Calculated properties

Within r2SCAN, Ruddlesden–Popper Nd2Ti2O5S2 is found to have a field gradient Vzz (Ti) of 2.50 ×10²¹ V/m², a field gradient's asymmetry (Ti) of 0.00, a quadrupole coupling size (Ti) of 14.9 MHz, a highest NQR line (Ti) of 3.20 MHz, a field gradient Vzz (S) of 1.42 ×10²¹ V/m² and a field gradient's asymmetry (S) of 0.00.